Crystal & Space group & Case & Theory & Workfunction [eV] \\
\hline
La4NiSi3 & Pmm2 & (011) surface, ending in half a plane of La over 2 Si & r²SCAN & 2.8 \\
ZrMnIr & Imma & (011) surface plane, Mn2Ir termination above Zr & r²SCAN & 4.5 \\